DFT results

Calculations on Cs$_2$TlIrCl$_6$ (Fm$\bar{3}$m) with vdW-DF3-opt2 yield a lowest optical-branch frequency at the BZ center (negative for an imaginary mode) of 25.39 cm^-1.
With HISS, we obtain for rubidium hexafluorotantalate (Fm$\bar{3}$m) (uniaxial [001] strain of +2%, laterally clamped) a computed VBM–CBM gap of 9.9 eV.
With PET-OMat-S (machine-learned potential), we obtain for HfCo$_3$Zn$_2$ (P4/mmm) a volume per atom of 13 Å³/atom.
With PBEsol, we obtain for Al$_2$BP$_2$As (P3m1) ((0001)-plane biaxial strain: -0.5%) an energy difference ΔE with respect to the unstrained lattice of 0.576 meV atom⁻¹ and a half-trace of the in-plane stress tensor (compression negative) of -0.996 GPa.